{"formula": "LiGa3As2Se2", "sg": "P-4m2", "xc": "PBEsol", "remark": "without LO-TO splitting", "highest-frequency Γ mode without LO–TO splitting [1/cm]": 374}
{"formula": "CdGa₃", "sg": "Cmmm", "xc": "r²SCAN", "remark": "doubtful: it relaxed to a cell whose proportions differ from the given one's by over 8%", "atomic volume [Å³ per atom]": 19}
{"formula": "CrBiS₂", "sg": "R3̄m", "xc": "HISS", "magnetization M [μB per atom]": 0.0}
{"formula": "CrNi₂AuN", "sg": "P4/mmm", "xc": "r²SCAN", "remark": "not the ground state; doubtful", "bulk elastic modulus [GPa]": 200}
{"formula": "Fe₂TeSeS₂", "sg": "Pm", "case": "at 8 GPa", "xc": "HSE06", "remark": "doubtful", "theoretical energy gap [eV]": 0.4}
{"formula": "ordered AlAs₀.₇₅Sb₀.₂₅", "sg": "P4̄m2", "xc": "r²SCAN", "directional harmonic mean hole mass ⟨1/mh*⟩⁻¹ [m₀]": 0.259, "shear modulus (VRH average) [GPa]": 41.18, "E_VRH [GPa]": 103.3, "elastic stiffness coefficient c11 [GPa]": 133.3, "elastic stiffness coefficient c12 [GPa]": 26.35}
{"formula": "NbVB2", "sg": "P-1", "xc": "AM05", "theoretical energy gap [eV]": 0.0}
{"formula": "U4B3C5", "sg": "Pmm2", "case": "+3.6% uniaxial strain along [100]", "xc": "PET-MAD-S 1.6 (machine-learned potential)", "atomic volume [Å³ per atom]": 12}